Calculated properties

With scalar-relativistic MP2, we obtain for an isolated pair of neutral Ir and Bi atoms (lowest electronic state found, head-on collision, by centre-of-mass energy) (remark: not checked against measurements; lacks spin-orbit coupling, which matters here) a distance of closest approach (at 30 eV) of 1.562 Å and a distance of closest approach (at 100 eV) of 1.310 Å.

Calculations on an isolated pair of neutral Cl and Re atoms (lowest electronic state found, head-on collision, by centre-of-mass energy) with scalar-relativistic ωB97M-V (remark: not checked against measurements; lacks spin-orbit coupling, which matters here) yield a distance of closest approach (at 1 eV) of 1.740 Å, a distance of closest approach (at 3 eV) of 1.673 Å, a distance of closest approach (at 10 eV) of 1.528 Å, a distance of closest approach (at 30 eV) of 1.322 Å and a distance of closest approach (at 100 eV) of 1.062 Å.

Calculations on the B + B system (two neutral atoms in free space) (head-on approach along the lowest potential curve found, at the stated c.m. energy) with scalar-relativistic CCSD(T) (remark: not checked against measurements) yield a distance of closest approach (at 1000 eV) of 0.1624 Å and a distance of closest approach (at 3000 eV) of 0.0777 Å.

Calculations on the Br–Hg pair (neutral atoms, isolated) (head-on approach along the lowest potential curve found, at the stated c.m. energy) with scalar-relativistic Hartree-Fock (remark: not checked against measurements) yield a distance of closest approach (at 1 eV) of 2.105 Å, a distance of closest approach (at 3 eV) of 1.959 Å, a distance of closest approach (at 10 eV) of 1.731 Å, a distance of closest approach (at 30 eV) of 1.481 Å, a distance of closest approach (at 100 eV) of 1.196 Å and a distance of closest approach (at 300 eV) of 0.953 Å.

With scalar-relativistic MP2, we obtain for the Cu–Sr pair (neutral atoms, isolated) (head-on approach along the lowest potential curve found, at the stated c.m. energy) (remark: not checked against measurements) a distance of closest approach (at 1 eV) of 1.988 Å, a distance of closest approach (at 3 eV) of 1.809 Å, a distance of closest approach (at 10 eV) of 1.545 Å, a distance of closest approach (at 300 eV) of 0.808 Å, a distance of closest approach (at 1000 eV) of 0.600 Å and a distance of closest approach (at 3000 eV) of 0.4171 Å.

With scalar-relativistic ωB97M-V, we obtain for the B–Sr pair (neutral atoms, isolated) (head-on approach along the lowest potential curve found, at the stated c.m. energy) (remark: not checked against measurements) a distance of closest approach (at 1 eV) of 1.944 Å, a distance of closest approach (at 3 eV) of 1.730 Å, a distance of closest approach (at 10 eV) of 1.368 Å, a distance of closest approach (at 30 eV) of 1.087 Å, a distance of closest approach (at 100 eV) of 0.816 Å and a distance of closest approach (at 300 eV) of 0.576 Å.

With scalar-relativistic r2SCAN, we obtain for the Ge–In pair (neutral atoms, isolated) (head-on approach along the lowest potential curve found, at the stated c.m. energy) (remark: not checked against measurements; the basis may hold a barely bound electron too tightly) a distance of closest approach (at 3000 eV) of 0.4607 Å.

With scalar-relativistic MP2, we obtain for the K–Pt pair (neutral atoms, isolated) (head-on approach along the lowest potential curve found, at the stated c.m. energy) (remark: not checked against measurements) a distance of closest approach (at 300 eV) of 0.850 Å, a distance of closest approach (at 1000 eV) of 0.621 Å and a distance of closest approach (at 3000 eV) of 0.4389 Å.